DFT results

1. NiIr2O5 (space group Cmc21): r2SCAN+U calculated band gap 0.00 eV
2. Cu2HgSn2O4 (space group P2/m, monoclinic): r2SCAN+rVV10 formation energy -0.73 eV/atom
3. Mn5AgGe4 (space group Pmm2, orthorhombic): DFT (r2SCAN) volume 15.7 Å³/atom
4. CBi (space group C2/m, monoclinic): r2SCAN+rVV10 net magnetic moment 0.00 μB/atom
5. Lu6MgSnO12 (space group Pa-3), no spin: hybrid DFT (HSE06) formation energy -3.25 eV/atom
6. MgAl4V3O4(BO3)4 (space group Pm, monoclinic): r2SCAN+U volume 9.2 Å³/atom
7. ScCr2As2 (space group Cmcm, orthorhombic): r2SCAN+rVV10 net magnetic moment 0.03 μB/atom
8. KScO2 (space group I-42d, tetragonal): DFT (r2SCAN) bulk modulus 50 GPa
9. miguelromeroite (Mn5(HAsO4)2(AsO4)2·4H2O), (11-1) surface: r2SCAN+U surface energy 0.49 J/m2
10. Fr3KPt2BiSb3 (space group P21/m, monoclinic): r2SCAN+rVV10 net magnetic moment 0.00 μB/atom
11. MnMoO(PO4) (space group C2/c): DFT (r2SCAN) (remark: not an altermagnet) spin polarisation of a current along its best direction 0.00 %, largest altermagnetic splitting 0.00 eV, mean altermagnetic splitting 0.000 eV
12. La2NiSnO6 (space group P21/c, monoclinic): hybrid DFT (HSE06) calculated band gap 4.81 eV
13. MnNbP2O6 (space group P-1, triclinic): r2SCAN+U+rVV10 (remark: the magnetic order is undecided) net magnetic moment 0.00 μB/atom
14. BCN (space group Imm2): DFT (r2SCAN) shear modulus 442 GPa, Young's modulus 971 GPa
15. TiTa2NbFe8Sn4 (space group P4/mmm, tetragonal): DFT (r2SCAN) largest atomic moment 2.02 μB, magnetisation 0.00 T, size of the spin polarisation at Fermi level 0.00 %
16. CaMgCoSnS4 (space group Cmc21): DFT (r2SCAN) net magnetic moment 0.00 μB/atom
17. Mo4Co3Si5 (space group Amm2, orthorhombic): r2SCAN, at 300 K with vibrations volume at 300 K with vibrations by r2SCAN 12.28 Å³ per atom
18. LaRuF7 (space group P21/c, monoclinic): r2SCAN+rVV10 density 5.33 g/cm³, energy above competing phases 2 meV/atom, cohesive energy 5.01 eV/atom
19. MgSc2ZrSe6 (space group C2), no spin: r2SCAN+rVV10 volume 23.9 Å³/atom
20. fluorite-type AuGa2: DFT (r2SCAN) density 9.84 g/cm³, energy above competing phases -77 meV/atom, cohesive energy 3.24 eV/atom, states at Fermi level 0.28 per eV per atom
21. Hf9Zr5Ge2O32 (space group P1, triclinic): hybrid DFT (HSE06) calculated band gap 5.68 eV
22. RbAg(NO3)F (space group P-6m2): DFT (r2SCAN) net magnetic moment 0.00 μB/atom
23. Na2NiSc2O5 (space group R3m, rhombohedral): hybrid DFT (HSE06) calculated band gap 3.83 eV
24. MoCo (space group P21/m, monoclinic), (10-1) surface: DFT (r2SCAN) surface energy 2.81 J/m2
25. NaCr2W2OF11 (space group C2, monoclinic), (101) surface: r2SCAN+U surface energy 0.88 J/m2
26. Si2Se3 (space group C2/m, monoclinic): r2SCAN+rVV10 density 3.71 g/cm³, energy above competing phases 9 meV/atom, cohesive energy 3.99 eV/atom
27. ScRu3Au (space group P3, trigonal): the learned potential PET-MAD, at its own relaxed structure and not DFT's volume in a learned potential, at its own relaxed structure 15.92 Å³ per atom, formation energy in a learned potential, at its own relaxed structures -0.298 eV per atom, energy above rivals in a learned potential, at its own relaxed structures 99 meV per atom
28. Fe6Sn (space group R-3m): DFT (r2SCAN) net magnetic moment 2.24 μB/atom
29. FeGa6CrO12 (space group C2/c, monoclinic): r2SCAN+U volume 10.4 Å³/atom
30. W2Be2C3 (space group P63/mmc, hexagonal): DFT (r2SCAN) shear modulus 279.3 GPa, Young's modulus 650 GPa
31. NbVS3 (space group P21/m, monoclinic): r2SCAN+rVV10 (remark: the magnetic order is undecided) net magnetic moment 0.33 μB/atom
32. Mn5Ir3Pd4 (space group P4/mmm, tetragonal): DFT (r2SCAN) largest atomic moment 3.97 μB, magnetisation 0.29 T, size of the spin polarisation at Fermi level 12 %, lead of parallel spins over the best other order -206 meV per magnetic atom